Computed values

Compound	System	Functional	Remark	²H QCC (C_Q) [MHz]	η_Q
In-Ga-Zn oxide (amorphous, 4:2:3 metal atomic ratio)	H atom (neighbours Ga at 1.57 Å (which has 3 O), Zn at 2.13 Å (3 O); nearest O at 2.52 and 2.53 Å) at an O vacancy holding one H (charge -1; as H on metal; the missing O was bonded to 1 In, 1 Ga and 1 Zn; nearest metals Zn at 1.8 Å, In at 1.8 Å, In at 2.8 Å, In at 2.9 Å and Ga at 3.1 Å)	DFT (r2SCAN)	such values missed their lab check, which had only other elements; a learned potential made the glass; metals trap two of the electrons, and in HSE06 such forms are almost never as stable as charge +1	0.073	0.12